DFT results

At the r2SCAN level, La2Ni9Sc in R-3m shows a magnetic moment per atom of 0.00 Bohr magnetons per atom.
According to r²SCAN+U+rVV10, Cl11RbV4 in Pmma has a magnetic moment per atom of 0.62 Bohr magnetons per atom.